With rMS-RPBEl, we obtain for orthorhombic Zn2InSb2 (space group Fmm2, No. 42) (remark: doubtful: it includes the strain energy of another functional's geometry) a relative energy E_rel (reference: P-3m1 structure) of 43.91 meV per atom.
With PBEsol+D3(BJ), we obtain for tetragonal zinc diarsenide (space group I4122, No. 98) (remark: doubtful: it includes the strain energy of another functional's geometry) a relative energy E_rel (reference: P-3m1 structure) of -80.54 meV per atom.
With HISS, we obtain for orthorhombic strontium arsenide (space group Immm, No. 71) (remark: doubtful: it includes the strain energy of another functional's geometry) a relative energy E_rel (reference: P-3m1 structure) of 64.16 meV per atom.
With SOGGA, we obtain for trigonal Sn3Se2Te (space group P-3m1, No. 164) (P3m1 starting geometry) (remark: doubtful: it includes the strain energy of another functional's geometry) a relative energy E_rel (reference: P-3m1 structure) of -0.06 meV per atom.
Calculations on cubic magnesium telluride (space group Fm-3m, No. 225) with MS-B86bl (remark: doubtful: it includes the strain energy of another functional's geometry) yield a relative energy E_rel (reference: P-3m1 structure) of 14.00 meV per atom.